DFT results

Pd2Si in P31m, Fe substituting for Pd (11-fold site), 1 in 18; GGA-PBEsol; energy of substitution: 1.40 eV
La2PtCu3Al4 in P-4m2, Si substituting for Al (site 2 of 3), 1 in 16; HSE06 (remark: doubtful: it includes the strain energy of another functional's geometry); energy of substitution: -0.20 eV
γ-Mg2GeO4, gallium substituting for germanium, 1 in 8; PET-OMat-S (machine-learned potential); energy of substitution: 1.46 eV
Ti5Sn2 in C2/m, V substituting for Ti (site 1 of 3), 1 in 20; GGA-PBEsol; energy of substitution: 0.44 eV
scheelite-type BaMoO4 in I41/a, W substituting for Mo, 1 in 4; GGA-PBEsol; energy of substitution: -0.60 eV
LaZnSbS in R-3m, No. 166, calcium substituting for lanthanum, 1 in 8; GGA-PBEsol; energy of substitution: 1.26 eV
Hf2CSe in R3m, No. 160, molybdenum substituting for hafnium (site 1 of 2), 1 in 14; OFR2 (remark: doubtful: it includes the strain energy of another functional's geometry); energy of substitution: 2.83 eV
In3Ga3As2Sb4 in P3m1, No. 156, aluminum substituting for indium (site 1 of 3), 1 in 9; MACE-MPA-0 (machine-learned potential); energy of substitution: -0.28 eV